## tetragonal Rb2CdTiO4 (rubidium cadmium titanium oxide) in No. 82, keeping the K2CdTiO4 lattice
AM05 results
theoretical minimum direct energy gap: 3.409 eV

## cubic CuBC4N4 (copper(I) tetracyanoborate) in No. 215
v2-sregTM results
theoretical minimum direct energy gap: 3.385 eV